DFT results

When CaSi2B2O8 (P-1) is calculated with r²SCAN, the calculated band gap is 6.74 eV.

We ran r2SCAN+rVV10 on EuAl2Cl8 (P2/c) and found that its calculated band gap is 1.83 eV.